Crystal & Space group & Case & Theory & Remark & Result \\
\hline
Ba4In2Te2S5 & P4/mbm & (001) facet, terminated by a half-occupied layer of Te over In, from the bulk band edges & hybrid DFT (HSE06) & - & electron affinity (EA) 3.64 eV \\
β-Ga2O3 & - & Ga-site Ta (Ta(Ga)), site multiplicity 4, Wyckoff letter i, coordinates 0.34, 0, 0.19 & DD-RSH-CAM & further charges may be stable & E(+2/+1) - E_VBM 4.69 eV; E_CBM - E(+2/+1) 1.04 eV \\